1. 1T-platinum diselenide: r²SCAN+D4 density 9.06 g/cm³, energy above competing phases -108 meV/atom, states at Fermi level 0.03 per eV per atom; vs measured: density 9.53 g/cm³
2. BaNi (R$\bar{3}$m, rhombohedral): r²SCAN+rVV10 density 5.10 g/cm³, energy above competing phases 39 meV/atom, cohesive energy 3.53 eV/atom, states at Fermi level 0.67 per eV per atom
3. Fe$_4$Ni (R$\bar{3}$m, rhombohedral): r²SCAN+rVV10 density 8.13 g/cm³, energy above competing phases 23 meV/atom, cohesive energy 4.96 eV/atom, states at Fermi level 0.60 per eV per atom
4. Ti3Ta3N (Fd-3m): DFT (r2SCAN) density 10.62 g/cm³, energy above competing phases 321 meV/atom, cohesive energy 6.41 eV/atom, states at Fermi level 0.95 per eV per atom
5. Ir$_4$Ge$_5$ (P$\bar{4}$c2, tetragonal): DFT (r2SCAN) density 12.85 g/cm³, energy above competing phases -49 meV/atom, cohesive energy 5.68 eV/atom
6. Nb$_3$Ga$_2$ (P4/mbm, tetragonal): r²SCAN+rVV10 density 8.36 g/cm³, energy above competing phases -35 meV/atom, cohesive energy 5.74 eV/atom, states at Fermi level 0.36 per eV per atom
7. Ti$_7$MoN$_8$ (Fm$\bar{3}$m, cubic): DFT (PBEsol) density 6.03 g/cm³, energy above competing phases 26 meV/atom, states at Fermi level 0.41 per eV per atom
8. HgZnS2 (R3m): DFT (r2SCAN) density 6.06 g/cm³, energy above competing phases 53 meV/atom, cohesive energy 2.52 eV/atom
9. SrPtIn6 (P4/mmm): r²SCAN+rVV10 density 7.92 g/cm³, energy above competing phases 6 meV/atom, cohesive energy 3.46 eV/atom, states at Fermi level 0.31 per eV per atom
10. Ti$_3$FeAs$_2$ (P$\bar{4}$m2, tetragonal): DFT (r2SCAN) density 6.37 g/cm³, energy above competing phases 47 meV/atom, states at Fermi level 0.72 per eV per atom
11. Gd$_3$Al$_5$O$_{12}$ garnet: DFT (r2SCAN) density 5.98 g/cm³, energy above competing phases -7 meV/atom, cohesive energy 6.72 eV/atom; vs measured: density 5.95 g/cm³ (garnet)
12. MgZr$_3$Tc$_2$ (Fd$\bar{3}$m, cubic): DFT (r2SCAN) density 7.21 g/cm³, energy above competing phases 216 meV/atom, cohesive energy 5.30 eV/atom, states at Fermi level 0.66 per eV per atom
13. BiTeSe (C2/m, monoclinic): DFT (r2SCAN) density 6.68 g/cm³, energy above competing phases 42 meV/atom, cohesive energy 2.64 eV/atom
14. La17Sc6SbO36 (P1): DFT (PBEsol) density 5.73 g/cm³, energy above competing phases 58 meV/atom
15. Li$_{10}$Zn$_4$O$_9$ (P4$_2$/nmc, tetragonal): DFT (r2SCAN) density 3.65 g/cm³, energy above competing phases -5 meV/atom, cohesive energy 3.94 eV/atom
16. ZrTa$_2$N$_4$ (Cmcm, orthorhombic): DFT (r2SCAN) density 10.80 g/cm³, energy above competing phases 34 meV/atom, cohesive energy 7.24 eV/atom, states at Fermi level 0.43 per eV per atom